Simulation summary

scandium oxychloride (space group P4/nmm, #129) was studied in DFT (r2SCAN), where its E_f equals -3.19 eV/atom. Experiment gives ScOCl (Pmmn) a formation enthalpy of -957.3 kJ/mol, or -3.307 eV/atom (298 K).
Within r2SCAN+rVV10, Pt₂AgS₃ (space group P6₃mc, #186) is found to have an E_f of -0.40 eV/atom.
Within DFT (r2SCAN), thorium diarsenide (space group Pnma, #62) is found to have an E_f of -1.22 eV/atom.
Within DFT (PBEsol), Ga₅TlHg₂Ac₂ (space group P4̄m2, #115) is found to have an E_f of -0.45 eV/atom.